First-principles data

- baddeleyite-type HfO2, Sn_Hf-Ta_Hf, spin magnetic moments of 1 and 0 μB in charge states 0 and -1, respectively: HISS (remark: one charge is never the lowest (negative U); such values missed their lab check) vertical emission energy if radiative (electron capture at charge 0) 0.69 eV, vertical photoionization energy (electron release from charge -1) 3.08 eV